RbCd(NO2)3 (R3) / r2SCAN+rVV10 / energy of formation -0.8 eV per atom
MoAl15Bi8As8 (C2) / r2SCAN+rVV10 (remark: the magnetic order is undecided) / largest atomic moment 2.07 μB / magnetisation 0.04 T / lead of parallel spins over the best other order 0.0 meV per magnetic atom
Sb2TeSe2 (R3m) / r2SCAN+rVV10 / barrier to sliding 2.66 meV/Å² / barrier to sliding, at the harder gap if there are two 2.66 meV/Å²
Ge2ON2 (Cmc21) / r²SCAN / theoretical band gap 3.4 eV
La2Ag5Al5 (Pmmm) / r²SCAN / shear modulus 51 GPa / Young's modulus 130 GPa
thallium scandium selenide TlSc4Se3 (Cmmm), (201) slab / r²SCAN / work function 3.5 eV
SrPdGa3 intermetallic (Cmcm) / r²SCAN / elongation of the equilibrium shape 1 / flatness of the equilibrium shape 1.032 / share of the equilibrium shape on its main form of face 31 % / mean surface energy of the equilibrium shape 0.97 J/m² / formation energy of a 5 nm particle -0.505 eV per atom / sphericity of the equilibrium shape 0.95
calcium gadolinium oxide Ca2GdO3 (P-3m1), N_{i} center / r²SCAN / change of the cell's net moment with one N atom added 0.25 μB
PbSb2Te4 (R-3m) / HSE / volume 34 Å³ per atom
Sr3P2 (C2/m) / r2SCAN+rVV10 / energy of formation -1.3 eV per atom [observed: Sr3P2 (phase not stated): formation enthalpy -152 kcal/mol (298 K)]
barium gallium nitride BaGaN (C2/m) / r2SCAN+rVV10 / largest atomic moment 0.16 μB / magnetisation 0.00 T / size of the spin polarisation at Fermi level 0.00 % / lead of parallel spins over the best other order -21 meV per magnetic atom
BaZnS2 (Pnma) / G0W0 with spin-orbit coupling / theoretical band gap 3.4 eV